Calculated properties

1. intermetallic Nb₃Co₈Al (R3m, No. 160): DFT-PBEsol total magnetic moment per atom 0.13 μB/atom
2. intermetallic Fe₄CoNi₅ (P4/mmm, No. 123), keeping the Fe₄CoPt₅ lattice: DFT-PBEsol total magnetic moment per atom 1.68 μB/atom
3. intermetallic RuFe₅Pt₂ (Cmmm, No. 65): DFT-PBE total magnetic moment per atom 1.67 μB/atom
4. Sc3V3Tl2C2 (P-4m2): DFT-PBEsol total magnetic moment per atom 0.28 μB/atom
5. intermetallic Fe₂CoNi (P4/mmm, No. 123): DFT (LDA) total magnetic moment per atom 1.34 μB/atom
6. iron bromide (FeBr₂), sheet, biaxially strained in plane by +1%: DFT-r2SCAN total magnetic moment per atom 1.33 μB/atom
7. lanthanum ruthenium aluminum oxide (La₂RuAlO₆) (P4/mmm, No. 123), pressure: 9 GPa: rev-vdW-DF2 total magnetic moment per atom 0.00 μB/atom
8. bismuth ruthenium oxide (BiRuO₃) (R3m, No. 160): revPBE total magnetic moment per atom 0.16 μB/atom